We ran B3LYP-D4/C-PCM on the fifth transition state in the aqueous cleavage of the Si-O bond of SiF3-OGe(OH)3 (a cluster model of SiGe's oxide) by water (helped by H3PO4) (3 further explicit waters, etchant at 1 mol/L, associative path; at this point: H transfer) and found that its distance between the central Si and the leaving O is 1.814 Å and its imaginary frequency magnitude is 288 1/cm. When the second transition state in the aqueous cleavage of the Si-O bond of Si(OH)2-O in the ring Si(OH)2O(SiH2O)2 (a cluster model of strained SiO2) by OH⁻ (3 further explicit waters, etchant at 1 mol/L, associative path; at this point: Si-O breaks) is calculated with B3LYP-D4/C-PCM, the distance between the central Si and the leaving O is 2.248 Å and the imaginary frequency magnitude is 205 1/cm. When the first transition state in the aqueous cleavage of the Si-O bond of Si(OH)3-OAl(OH)2(H2O) (a cluster model of a silicate of Al) by HF (3 further explicit waters, etchant at 1 mol/L, associative path; at this point: Si-F forms and 2 H transfers) is calculated with B3LYP-D4/C-PCM, the distance between the central Si and the leaving O is 1.627 Å, the imaginary frequency magnitude is 297 1/cm, the length of the partially formed Si-F bond is 1.899 Å and the angle of the bond being formed to the leaving-group bond is 89 °. We ran B3LYP-D4/C-PCM on the second intermediate in the aqueous cleavage of the Si-O bond of Si(OSiH3)3-OH (a cluster model of SiO2) by HF with acetic acid (3 further explicit waters, etchant at 1 mol/L, its parts already together, associative path; at this point: adduct) and found that its distance between the central Si and the leaving O is 1.883 Å, its silicon–fluorine distance in the new bond is 1.722 Å and its ∠(new ligand–central atom–leaving group) is 178 °. We ran B3LYP-D4/C-PCM on the third transition state in the aqueous cleavage of the Si-O bond of Si(OSiH3)F2-OSiH3 (a cluster model of SiO2) by water (helped by H2PO4⁻) (3 further explicit waters, etchant at 1 mol/L, associative path; at this point: H transfer) and found that its distance between the central Si and the leaving O is 1.841 Å and its imaginary frequency magnitude is 610 1/cm. We ran B3LYP-D4/C-PCM on the third transition state in the aqueous cleavage of the Si-O bond of SiF3-OSi(OH)F2 (a cluster model of SiO2) by water (3 further explicit waters, in pure water, associative path; at this point: Si-O breaks and H transfer) and found that its distance between the central Si and the leaving O is 2.055 Å and its imaginary frequency magnitude is 86 1/cm. We ran B3LYP-D4/C-PCM on the second transition state in the aqueous cleavage of the Si-O bond of SiF3-OB(OH)3⁻ (a cluster model of borosilicate glass) by F⁻ (3 further explicit waters, etchant at 1 mol/L, associative path; at this point: Si-O forms) (remark: continuum solvation is poor at so high a charge) and found that its distance between the central Si and the leaving O is 1.666 Å, its imaginary frequency magnitude is 101 1/cm, its length of the partially formed Si-O bond is 2.702 Å and its angle of the bond being formed to the leaving-group bond is 80 °. We ran B3LYP-D4/C-PCM on the first transition state for Si-O bond breaking in aqueous etching of SiO2 (cluster model Si(OSiH3)2(OH)-OSiH3, H2O attack assisted by H3PO4) (3 further explicit waters, etchant at 1 mol/L, associative path; at this point: Si-O forms) and found that its distance between the central Si and the leaving O is 1.633 Å, its imaginary frequency magnitude is 87 1/cm, its length of the partially formed Si-O bond is 2.220 Å and its angle of the bond being formed to the leaving-group bond is 80 °. When the transition state for Si(OCH3)3(CH2CH2CH3) + cyclo[CH2SiH2CH2SiH2] → Si(OCH3)2(CH2CH2CH3)(CH2SiH2CH2SiH2OCH3) in the gas phase (singlet path; second reactant: a molecular model of a carbosilane ring of two Si; surface modeled: a low-k organosilicate) is calculated with ωB97X-D3(BJ), the Si···O separation in the bond undergoing cleavage is 1.79 Å, the Mayer bond index of the breaking Si···O bond is 0.70, the Si···C separation in the bond undergoing cleavage is 2.27 Å, the Mayer bond index of the breaking Si···C bond is 0.52, the r_Si–C (forming bond) is 2.40 Å and the MBO(Si···C) for the bond being formed is 0.42. When the second TS in the Si-O bond-breaking reaction of the SiO2 model cluster SiF3-OSi(OSiH3)3 with OH⁻(aq) (3 further explicit waters, etchant at 1 mol/L, associative path; at this point: Si-O forms) is calculated with B3LYP-D4/C-PCM, the distance between the central Si and the leaving O is 1.708 Å, the imaginary frequency magnitude is 84 1/cm, the length of the partially formed Si-O bond is 2.897 Å and the angle of the bond being formed to the leaving-group bond is 89 °. We ran B3LYP-D4/C-PCM on the first transition state in the aqueous cleavage of the Si-O bond of SiF3-OSi(CH3)3 (a cluster model of a silylated oxide or low-k film) by water (helped by H3PO4) (3 further explicit waters, etchant at 1 mol/L, associative path; at this point: Si-O forms) and found that its distance between the central Si and the leaving O is 1.613 Å, its imaginary frequency magnitude is 156 1/cm, its length of the partially formed Si-O bond is 2.276 Å and its angle of the bond being formed to the leaving-group bond is 84 °. When the third transition state in the aqueous cleavage of the Si-O bond of SiF3-OSi(OH)3 (a cluster model of SiO2) by F⁻ with NH4⁺ (3 further explicit waters, etchant at 1 mol/L, its parts already together, associative path; at this point: 2 H transfers) is calculated with B3LYP-D4/C-PCM, the distance between the central Si and the leaving O is 1.802 Å and the imaginary frequency magnitude is 512 1/cm. We ran B3LYP-D4/C-PCM on the second transition state in the aqueous cleavage of the Si-O bond of Si(OSiH3)(OH)2-OSiH3 (a cluster model of SiO2) by OH⁻ (3 further explicit waters, etchant at 1 mol/L, associative path; at this point: Si-O breaks) and found that its distance between the central Si and the leaving O is 2.317 Å and its imaginary frequency magnitude is 177 1/cm. When the third transition state in the aqueous cleavage of the Si-O bond of Si(NHSiH3)2(OH)-OSiH3 (a cluster model of silicon oxynitride) by water (helped by H3PO4) (3 further explicit waters, etchant at 1 mol/L, associative path; at this point: H transfer) is calculated with B3LYP-D4/C-PCM, the distance between the central Si and the leaving O is 1.864 Å and the imaginary frequency magnitude is 594 1/cm. When the third intermediate in the aqueous cleavage of the Si-O bond of SiF-O at a corner of the cage Si4O6, whose other corners bear H (a cluster model of SiO2) by H3PO4 (3 further explicit waters, etchant at 1 mol/L, associative path; at this point: adduct) is calculated with B3LYP-D4/C-PCM, the distance between the central Si and the leaving O is 1.917 Å. When the first intermediate in the aqueous cleavage of the Si-O bond of Si(OH)F2-OSiH3 (a cluster model of SiO2) by two HF (3 further explicit waters, etchant at 1 mol/L, its parts already together, associative path; at this point: adduct) is calculated with B3LYP-D4/C-PCM, the distance between the central Si and the leaving O is 1.669 Å. When the first transition state in the aqueous cleavage of the Si-O bond of Si(NHSiH3)(OSiH3)(OH)-OSiH3 (a cluster model of silicon oxynitride) by water (3 further explicit waters, in pure water, associative path; at this point: Si-O forms) is calculated with B3LYP-D4/C-PCM, the distance between the central Si and the leaving O is 1.647 Å, the imaginary frequency magnitude is 92 1/cm, the length of the partially formed Si-O bond is 2.271 Å and the angle of the bond being formed to the leaving-group bond is 80 °. When the first transition state in the aqueous cleavage of the Si-O bond of Si(OSiH3)2(OH)-OSiH3 (a cluster model of SiO2) by H2F3⁻ (3 further explicit waters, etchant at 1 mol/L, associative path; at this point: Si-F forms and 2 H transfers) is calculated with B3LYP-D4/C-PCM, the distance between the central Si and the leaving O is 1.704 Å, the imaginary frequency magnitude is 122 1/cm, the length of the partially formed Si-F bond is 2.102 Å and the angle of the bond being formed to the leaving-group bond is 179 °. When the entrance-channel complex of Si(OCH3)3(CH2CH2CH3)(g) + SiF(OH)(OSiH3)2(g) → Si(OCH3)2(CH2CH2CH3)(OSiF(OSiH3)2)(g) + CH3OH(g) (singlet; second reactant: a molecular model of a silanol beside a fluoride; surface modeled: silica) is calculated with ωB97X-D3(BJ), the r(Si–O) of the scissile bond is 1.65 Å, the Si-O MBO (bond broken on reaction) is 1.07, the r(H–O) of the scissile bond is 0.98 Å, the H-O MBO (bond broken on reaction) is 0.90, the d(Si–O) for the bond formed by the reaction is 3.65 Å and the Mayer bond index of the Si-O bond that the reaction creates is 0.00. We ran B3LYP-D4/C-PCM on the intermediate in the aqueous cleavage of the Si-O bond of Si(OSiH3)2(CH3)-OSiH3 (a cluster model of a low-k organosilicate) by OH⁻ with N(CH3)4⁺ (3 further explicit waters, etchant at 1 mol/L, its parts already together, associative path; at this point: adduct) and found that its distance between the central Si and the leaving O is 1.697 Å. When the first transition state in the aqueous cleavage of the Si-O bond of Si(OH)3-OSn(OH)3 (a cluster model of a silicate of Sn) by HF (3 further explicit waters, etchant at 1 mol/L, associative path; at this point: Si-F forms) is calculated with B3LYP-D4/C-PCM, the distance between the central Si and the leaving O is 1.688 Å, the imaginary frequency magnitude is 214 1/cm, the length of the partially formed Si-F bond is 2.254 Å and the angle of the bond being formed to the leaving-group bond is 81 °. When the first transition state in the aqueous cleavage of the Si-O bond of SiH2(OH)-OSiH3 (a cluster model of hydrogen silsesquioxane) by F⁻ (3 further explicit waters, etchant at 1 mol/L, associative path; at this point: Si-F forms) is calculated with B3LYP-D4/C-PCM, the distance between the central Si and the leaving O is 1.679 Å, the imaginary frequency magnitude is 73 1/cm, the length of the partially formed Si-F bond is 2.436 Å and the angle of the bond being formed to the leaving-group bond is 175 °. We ran ωB97X-D3(BJ) on the reactant complex of the gas-phase reaction Hf(CH3O)3Cp + Si(NH2)4 → Hf(CH3O)2(NH2)Cp + Si(NH2)3(OCH3) (singlet; second reactant: a molecular model of an amino group; surface modeled: silicon nitride) and found that its d(Si–O) for the bond formed by the reaction is 2.90 Å and its Mayer bond index of the Si-O bond that the reaction creates is 0.03. When the third transition state in the aqueous cleavage of the Si-O bond of Si(OSiH3)2(NH2)-OSiH3 (a cluster model of silicon oxynitride) by HF (3 further explicit waters, etchant at 1 mol/L, associative path; at this point: 3 H transfers) is calculated with B3LYP-D4/C-PCM, the distance between the central Si and the leaving O is 1.747 Å and the imaginary frequency magnitude is 558 1/cm. We ran B3LYP-D4/C-PCM on the second transition state in the aqueous cleavage of the Si-O bond of Si(OH)3-OCH3 (a cluster model of deposited SiO2) by water (3 further explicit waters, in pure water, associative path; at this point: 3 H transfers) and found that its distance between the central Si and the leaving O is 1.755 Å and its imaginary frequency magnitude is 519 1/cm. We ran B3LYP-D4/C-PCM on the second transition state in the aqueous cleavage of the Si-O bond of SiF2-O in the ring SiF2O(SiH2O)4 (a cluster model of SiO2) by water (helped by H3PO4) (3 further explicit waters, etchant at 1 mol/L, associative path; at this point: H transfer) and found that its distance between the central Si and the leaving O is 1.833 Å and its imaginary frequency magnitude is 570 1/cm. We ran B3LYP-D4/C-PCM on the first intermediate in the aqueous cleavage of the Si-O bond of Si(OSi(OH)3)(OH)2-OSi(OH)3 (a cluster model of SiO2) by water (3 further explicit waters, in pure water, associative path; at this point: adduct) and found that its distance between the central Si and the leaving O is 1.677 Å. When the first intermediate in the aqueous cleavage of the Si-O bond of Si(OSiH3)F2-OSiH3 (a cluster model of SiO2) by water (helped by acetic acid) (3 further explicit waters, etchant at 1 mol/L, associative path; at this point: adduct) is calculated with B3LYP-D4/C-PCM, the distance between the central Si and the leaving O is 1.659 Å. When the second transition state in the aqueous cleavage of the Si-O bond of Si(CH3)2(OH)-OSi(OH)3 (a cluster model of a low-k organosilicate) by water (3 further explicit waters, in pure water, associative path; at this point: H transfer) is calculated with B3LYP-D4/C-PCM, the distance between the central Si and the leaving O is 1.819 Å and the imaginary frequency magnitude is 469 1/cm. When the second intermediate in the aqueous cleavage of the Si-O bond of SiF3-OSiF3 (a cluster model of SiO2) by F⁻ (3 further explicit waters, etchant at 1 mol/L, associative path; at this point: adduct) is calculated with B3LYP-D4/C-PCM, the distance between the central Si and the leaving O is 1.752 Å. When the first transition state in the aqueous cleavage of the Si-O bond of SiF3-OSiH3 (a cluster model of SiO2) by acid hydrolysis with H3O⁺ (3 further explicit waters, etchant at 1 mol/L, associative path; at this point: Si-O forms and H transfer) is calculated with B3LYP-D4/C-PCM, the distance between the central Si and the leaving O is 1.599 Å, the imaginary frequency magnitude is 145 1/cm, the length of the partially formed Si-O bond is 2.172 Å and the angle of the bond being formed to the leaving-group bond is 82 °. We ran B3LYP-D4/C-PCM on the transition state in the aqueous cleavage of the Si-O bond of Si(CH3)3-OSiH3 (a cluster model of a low-k organosilicate) by H2PO4⁻ (3 further explicit waters, etchant at 1 mol/L, direct path with no adduct; at this point: Si-O forms and Si-O breaks) and found that its distance between the central Si and the leaving O is 2.487 Å, its imaginary frequency magnitude is 117 1/cm, its length of the partially formed Si-O bond is 1.792 Å and its angle of the bond being formed to the leaving-group bond is 170 °.